First-principles data

[r2SCAN+rVV10] a-Si2N2O with coverages of 1.7 nm⁻² for NH2, 3.4 nm⁻² for OH and 3.4 nm⁻² for NH, etch step (*N)(*O)2Si(OH) + H2O(g) → (*N)(*O)Si(OH)2 + *OH (H2O breaking the Si-O back bond), at the silicon atom originally bound to oxygen at 1.62, 1.63 and 1.63 Å and to nitrogen at 1.71 Å, with the 1.63 Å bond being cleaved, 1.18 nm² slab model (remark: one patch of a glass that a learned potential made; one site of one small amorphous model; the surface is metastable, as it has a lower form): zero-point correction to the activation barrier (from the adsorbed state) = -0.11 eV, zero-point correction to the transition-state energy (relative to the separated reactants) = 0.03 eV, zero-point correction to the adsorption energy before reaction = 0.14 eV
[RPBE//r2SCAN+rVV10] Ge(110), with one H on each top Ge atom, etch step (*Ge)(*GeH)Ge(OH)2 + HF(g) → (*Ge)GeF(OH)2 + *GeH2 (HF breaking the Ge-Ge chain bond; once the site has reacted with 1 H2O), 1.36 nm² cell (remark: not checked against measurements): adsorption energy before reaction (negative if bound) = -0.30 eV, reaction energy (from the separated reactants to the product) = 0.78 eV, reaction energy (from the separated reactants to the product, at the best site found) = 0.52 eV
[r2SCAN+rVV10//rev-vdW-DF2] splitting of AlH3(N(CH3)3)* into AlH3* and N(CH3)3* on the Rh(111) surface precovered with 9.9 F per nm², slab cell with a surface area of 1.01 nm² (remark: the same calculation in rev-vdW-DF2 missed its lab check on clean surfaces' barriers; an adsorbed state may be short-lived; it may split as it lands; the energy of spin polarization is rev-vdW-DF2's; the slab's lower magnetic state isn't used): activation barrier from the adsorbed reactant = 2.55 eV
[ωB97M-V/SMD//B3LYP-D4] the aqueous cleavage of the Si-O bond of Si(CH3)(OH)2-OSiH3 (a cluster model of a low-k organosilicate) by OH⁻, 4 further explicit waters, etchant at 1 mol/L, associative path (remark: this method missed its lab check): gas-phase electronic part of the Gibbs energy barrier at 25 °C = 42.5 kJ/mol, continuum solvation part of the Gibbs energy barrier at 25 °C = 11.4 kJ/mol, zero-point part of the Gibbs energy barrier at 25 °C = 2.2 kJ/mol, thermal enthalpy part of the Gibbs energy barrier at 25 °C = -4.8 kJ/mol, entropic (-TΔS) part of the Gibbs energy barrier at 25 °C = 11.6 kJ/mol
[PBE0-D3(BJ)//ωB97X-D3(BJ)] intermediate complex in the ligand exchange Pt(CH2CHCH2)2 + BH3 → PtH(CH2CHCH2) + BH2CH2CHCH2 in the gas phase, spin multiplicity 1, containing both the breaking and the forming bonds (remark: not checked against measurements): enthalpy at 298 K relative to the separated reactants = -122.9 kJ/mol
[DFT (r2SCAN)] amorphous In2O3, In atom (bonded to 5 O at 2.03 to 2.21 Å), quenched structure 7, no defects (remark: such values missed their lab check, which had only other elements; a learned potential made the glass): quadrupole coupling C_Q of ¹¹⁵In = -194 MHz, field-gradient asymmetry η = 0.42
[r2SCAN+rVV10 + harmonic transition-state theory on rescaled rev-vdW-DF2 geometries and vibrations] F diffusion toward the surface at the Si-terminated (021) face of C49-phase TiSi2, axes a < c < b, 1.2 F atoms/nm², from its most stable site 2.37 to 4.73 Å deep to that up to 2.37 Å deep (remark: not checked against measurements; the real surface would probably be partly covered by its own adatoms; metastable, as a structure with a displaced host atom lies lower; a lower route may have been missed; almost no barrier, so only a formal rate): log10 of the rate constant in s⁻¹ (200 °C) = 12.8, log10 of the rate constant in s⁻¹ (300 °C) = 12.8, log10 of the rate constant in s⁻¹ (400 °C) = 12.8
[r2SCAN-D4//ωB97X-D3(BJ)] the product complex of the gas-phase ligand exchange MoO2I2 + Al(C2H5)3 → MoO2(C2H5)I + Al(C2H5)2I, singlet (remark: not checked against measurements): enthalpy at 298 K relative to the separated reactants = -147.5 kJ/mol
[DFT (r2SCAN)] TiN (Fm-3m), Ir diffusion via vacancies, at a N lattice site with a paired N vacancy, rich limits bounded by the pure elements or by spontaneously forming vacancies, no competing compounds included (remark: this method missed its lab check; diffusion in real samples may be far faster): activation energy of diffusion with equilibrium vacancies (Ti-rich) = 3.18 eV, activation energy of diffusion with equilibrium vacancies (N-rich) = 5.40 eV
[r2SCAN ΔSCF on r2SCAN+rVV10 geometries] fluorinated wurtzite ZnO(10-10) slab, 11.9 F per nm², Cl atom (in Cl4Ta; bonded to Ta; one of 2 alike) of reacted TaCl5 (split into Cl4Ta (on F, O and Zn) and Cl (on Zn)), surface coverage 0.75 nm⁻² (remark: not checked against measurements; the surface is metastable, as it has a lower form; other products may be lower): core-level Cl 2p3/2 binding-energy shift (relative to Cl bonded to Ta in gaseous TaCl5, a mean over 5 such atoms) = -0.22 eV, initial-state part of the Cl 2p3/2 shift (relative to Cl bonded to Ta in gaseous TaCl5, a mean over 5 such atoms) = 0.90 eV, final-state (screening) part of the Cl 2p3/2 shift (relative to Cl bonded to Ta in gaseous TaCl5, a mean over 5 such atoms) = -1.12 eV
[TASK] a Ga vacancy near the interface of pseudomorphic Al0.5Ga0.5N on GaN(0001), 6.2 Å into the GaN from interface 1, the Ga face, (0001), of GaN against Al0.5Ga0.5N, at a site bonded to 4 N (remark: one site in one model; the defect moves or rebonds away from this site; the same calculation in HSE06 missed its lab check): transition level above valence band of GaN (+3/0) = 0.07 eV
[r2SCAN+rVV10//rev-vdW-DF2] surface step HCOOH* + F* → HCOO* + HF* on an Ru(0001) slab carrying 11.8 preadsorbed F atoms per nm², slab cell with a surface area of 1.02 nm² (remark: the same calculation in rev-vdW-DF2 missed its lab check on clean surfaces' barriers; only an estimate, as no saddle converged; it binds differently on the clean surface): energy of the transition state less that on the clean surface, both relative to the gas = 1.63 eV